4H-SiC (space group P63mc), Ga on Si's site next to interstitial C, in its lowest form at each charge; hybrid DFT (HSE06) (remark: not checked against measurements); algebraically smallest eigenvalue of P_ij, the elastic dipole tensor, in the -1 charge state with E_F at the valence-band edge (positive if the crystal expands) 13.3 eV; intermediate principal double-force moment of the defect (elastic dipole, positive = expansive), charge -1, Fermi level at the top of the valence band 22.1 eV; largest principal value of the elastic dipole tensor in charge state -1 with the Fermi level at the VBM (positive for lattice expansion) 30.1 eV
hydrogen-terminated silicon (100)-(2×1) with one hydrogen atom at each end of every dimer, band of the C-H stretch of CH2 bonded to C and N (the higher in wavenumber of 2 such; one mode per cell) at the reacting site after the step Si-H* + Hf(NEtMe)4 → Si-NEtMe* + HfH(NEtMe)3, 1.2 nm² supercell; DFT-PBEsol (remark: not checked against measurements; the product may have lower forms); absolute IR intensity A per cell (E-field perpendicular to the surface) 5.0 km/mol
3-atom bismuth cluster on the (111) surface of aluminum, most stable structure located, not reacted with the substrate; DFT-PBEsol (remark: the same calculation in r2SCAN+rVV10 missed its lab check); energy released per atom when isolated adatoms aggregate into the cluster (positive if exothermic) -0.09 eV; ΔE for detaching one adatom to infinite separation on the surface -0.13 eV; average binding energy per atom of the supported cluster, free-atom reference (positive = bound) 3.15 eV
bare β-Si3N4(0001), C atom (in C12H9Co2O6; bonded to 3 H and C; one of 3 alike) of reacted dicobalt hexacarbonyl tert-butylacetylene (split into C12H9Co2O6 (on N and Si) and H (on N)), coverage 0.67 per nm²; r2SCAN ΔSCF on r2SCAN+rVV10 geometries (remark: not checked against measurements; the surface is metastable, as it has a lower form; other products may be lower); core-level C 1s binding-energy shift (relative to C bonded to 3 H and C in gaseous CCTBA) -0.61 eV; initial-state part of the C 1s shift (relative to C bonded to 3 H and C in gaseous CCTBA) 0.26 eV; final-state (screening) part of the C 1s shift (relative to C bonded to 3 H and C in gaseous CCTBA) -0.87 eV
wurtzite aluminum nitride, cadmium atom occupying an aluminum lattice site, charge 0, spin 1/2, about C3v symmetry, nucleus: Al with 4 N at 1.89 to 1.92 Å, 7.14 Å from the atom with the most spin; hybrid DFT (HSE06) (remark: the isotropic part lacks core polarization); aluminum-27 A-tensor principal value closest to zero 1.26 MHz; intermediate-magnitude principal value of the ²⁷Al hyperfine tensor 1.26 MHz; largest-magnitude principal value of the ²⁷Al hyperfine tensor 2.67 MHz
Ge dangling bond (backed by three O) with added NH2 near the interface of GeO2 on Ge(001), 3.6 Å into the a-GeO2 from interface 2; HISS (remark: one site in one model; a nearby site is lower; a lower state of another sort isn't counted; the site was built around H, so may be tight; a lower structure may be missing; not checked against measurements); binding energy (positive if bound) relative to a free NH2 radical, charge 0 before and after 3.75 eV; binding energy (positive if bound) relative to a free NH2 radical, Fermi level at mid-gap of Ge 3.75 eV
H diffusion along the coincidence interface of Mo(110) with Ru(0001), 15:16 coincidence cell, rotation angle 24.7°, Ru strained by 3% and 0.9%; DFT-PBEsol (remark: the same calculation in r2SCAN missed its lab check; an idealized interface); E_m of interstitial H along [-111] 0.55 eV; E_m of interstitial H along [1-12] 0.55 eV
single Hf atom adsorbed on a free-standing 1H-MoS2 monolayer containing one substitutional Re at one Mo site, adsorption geometry, 81-atom sheet under periodic boundary conditions; HSE06+rVV10 on r2SCAN+rVV10 geometries; HOMO energy referenced to vacuum at the atom-bearing face -4.69 eV; energy of the lowest unoccupied state referenced to the atom-side vacuum level -4.00 eV
hydroxylated m-ZrO2(-111) at a bridging OH coverage of 4.5 nm⁻², C atom (bonded to H and 2 C; one of 3 alike) of intact adsorbed HfCp(NMe2)3, at a coverage of 0.75/nm²; HSE06 ΔSCF on r2SCAN+rVV10 geometries (remark: its lab check passed, but had no case like this; partly dissociated, with a bond stretched by over 18%; at best metastable, as a reacted form is lower; a bond of the surface opens); BE(C 1s) relative to E_vac of the surface prior to adsorption (single-line experimental calibration) 288.27 eV
hydrolysis by water of the Si-Si bond of Si(OH)3-Si(OH)3 in aqueous solution (cluster model of silicon), 3 additional explicit water molecules, pure water, associative mechanism; r2SCAN-D4/SMD//B3LYP-D4 (remark: this method missed its lab check); Δ‡G at 25 °C (greatest increase from the reactants or any preceding local minimum) 105.2 kJ mol⁻¹; log10(k_Eyring/s⁻¹) per bond at 25 °C in pure water -5.6
an isolated pair of neutral Lu and Hg atoms, lowest electronic state found, head-on collision, by centre-of-mass energy; scalar-relativistic CCSD(T) (remark: not checked against measurements); r_min at 1 eV 2.354 Å; r_min at 3 eV 2.138 Å; r_min at 10 eV 1.842 Å; r_min at 30 eV 1.555 Å; r_min at 100 eV 1.253 Å; r_min at 300 eV 1.005 Å
amorphous 2:3:1 indium-gallium-zinc oxide, O atom (bonded to 2 In and 1 Ga; 2.79 Å from the defect) at an O vacancy (charge 0; the missing O was bonded to 2 Ga and 1 Zn; nearest metals Ga at 1.5 Å, Zn at 1.8 Å, In at 2.5 Å, Ga at 3.0 Å and Zn at 3.2 Å); HSE06 on r2SCAN geometries (remark: such values missed their lab check; a learned potential made the glass); ¹⁷O C_Q 6.57 MHz
pristine rhodium (111) substrate, Cr atom (in C4CrO4; bonded to 4 C, and to 3 Rh of the surface) of reacted Cr(CO)6 (split into C4CrO4 (on Rh) and 2 × CO (on Rh)), at a coverage of 1.01/nm²; PBEsol ΔSCF on r2SCAN+rVV10 geometries (remark: not checked against measurements; other products may be lower; less sure for a transition metal in a compound); work-function-corrected Cr 2p3/2 binding energy shift vs. Cr with 6 bonded C neighbours in Cr(CO)6 vapour (Φ of the adsorbate-free surface added) -2.52 eV
hydroxylated α-cristobalite SiO2(101) (single silanols, 4.9 OH/nm²), band of the Si-O stretch of OH bonded to Si (mixed with the motion of the slab's own bonds; 2 modes per cell) at the reacting site before the step O-HfBr3* + NH3 → O-HfBr2(NH2)* + HBr (earlier: HfBr4 binds at O-H and loses Br as HBr), 1.6 nm² supercell; HSE06-D3(BJ); ⟨d⟩ of the stretching bonds 1.612 Å
wurtzite GaN (space group P63mc), P on N's site next to interstitial N, charge 0, spin 1/2, about Cs symmetry, nucleus: Ga with 3 N at 1.92 to 1.93 Å and 1 P at 2.17 Å, 2.17 Å from the atom with the most spin; r2SCAN on HSE06 geometries; C_Q(⁶⁹Ga) 9.65 MHz; net spin within the atom's Voronoi cell -0.003 electrons
amorphous 1:1:2 indium-gallium-zinc oxide, Zn atom (neighbours O at 1.90, 1.95 and 1.96 Å; H at 1.71 Å; nearest metal Ga at 2.85 Å; 1.71 Å from the defect) at interstitial H (charge -1; as H on metal; nearest metals Zn at 1.7 Å, Ga at 1.7 Å, Zn at 2.6 Å, Ga at 3.2 Å and In at 3.3 Å); HSE06 on r2SCAN geometries (remark: such values missed their lab check; a learned potential made the glass; usually not the lowest form at this charge; includes a lasting rearrangement of the glass); ⁶⁷Zn quadrupolar coupling constant C_Q -13.2 MHz; quadrupolar asymmetry 0.24
a-GaZnO (Ga:Zn = 1:2), O atom (bonded to 4 Zn; 3.43 Å from the defect) at interstitial H (charge +1; as a hydroxyl; nearest metals Ga at 2.4 Å, Zn at 2.4 Å, Zn at 2.5 Å, Zn at 2.9 Å and Zn at 3.0 Å); DFT (r2SCAN) (remark: such values missed their lab check; a learned potential made the glass; includes a lasting rearrangement of the glass; the sign means little, as η is near 1); ¹⁷O C_Q 1.46 MHz; quadrupolar asymmetry 0.97
CH3* on Ru(0001) with C5H5 preadsorbed at 1.3 nm⁻², 1.59 nm² surface supercell; rev-vdW-DF2 (remark: this method missed its lab check on clean surfaces; the clean surface's cell may differ in width); adsorption energy difference from the bare surface (positive if weaker) 0.10 eV
hydroxylated m-HfO2(-111) surface with terminal OH, bridging OH and H2O coverages of 2.3, 2.3 and 2.3 nm⁻², C atom (bonded to O and Mo; one of 6 alike) of intact adsorbed Mo(CO)6, at a coverage of 0.76/nm²; r2SCAN ΔSCF on r2SCAN+rVV10 geometries (remark: not checked against measurements); initial-state part of the C 1s shift (relative to C bonded to O and Mo in gaseous hexacarbonylmolybdenum) 0.38 eV
hexagonal indium nitride (space group P63mc), B substituting for In at the I2 intrinsic stacking fault on (0001), in the q = 0 charge state; PBEsol on r2SCAN geometries (remark: not checked against measurements; a lower structure may be missing); segregation energy at the site closest to the fault plane (negative = bound) -0.136 eV; E_seg at the near-fault site favoured by r2SCAN but not by this method, negative for binding -0.011 eV
AsH3 adsorbed on amorphous Al2O3 with 7.2 F per nm², coverage 0.90 per nm², intact; r2SCAN+rVV10 (remark: one small patch, and a learned potential made the glass; the surface is metastable, as it has a lower form); adsorbate net charge from Bader analysis 0.07 e; E_vac(after adsorption) − E_vac(before adsorption) -0.83 eV
C5H5 adsorbed on Ir(100), 1.86 nm² surface supercell; RPBE//rev-vdW-DF2 (remark: not checked against measurements); mean energy of formation per adsorbate from CH4(g) and H2(g) at 0.5 per nm² 4.77 eV; mean energy of formation per adsorbate from CH4(g) and H2(g) at 1.1 per nm² 4.83 eV; mean energy of formation per adsorbate from CH4(g) and H2(g) at 1.6 per nm² 4.90 eV; mean energy of formation per adsorbate from CH4(g) and H2(g) at 2.1 per nm² 4.97 eV; mean energy of formation per adsorbate from CH4(g) and H2(g) at 2.7 per nm² 5.06 eV; mean energy of formation per adsorbate from CH4(g) and H2(g) at 3.2 per nm² 5.66 eV
bare NiSi(010), in the setting Pnma, whose b is the shortest axis, surface Ni atom (bonded to H and 5 Si, and to Si of the adsorbate; 0.1 Å above the adsorbate-free surface's top heavy atom) beside intact adsorbed SiH2(NHtBu)2, coverage 0.44 per nm²; r2SCAN on r2SCAN+rVV10 geometries (remark: the thin slab distorts; the surface is metastable, as it has a lower form); Bader charge on Ni in the ground state -0.29 e; Bader charge of Ni with the core hole (hole charge included) 0.06 e
Sr-doped polar orthorhombic Hf0.5Zr0.5O2 (Pca2₁) with Sr on 3.12% of cation sites and charge-compensating vacancies on 1.56% of O sites, (001) film with ε_xx = ε_yy = -1% in the film plane, one Zr16Hf15SrO63 SQS supercell, all polar units switched together via the tetragonal phase; r2SCAN+rVV10; V_TS per cation 33.34 Å³; theoretical band-gap energy (at the transition state) 4.31 eV